{"formula": "a single Mg adatom on Ru(0001)", "xc": "r2SCAN+rVV10", "remark": "the program warned about an electronic state", "E_hcp − E_fcc [eV]": -0.018}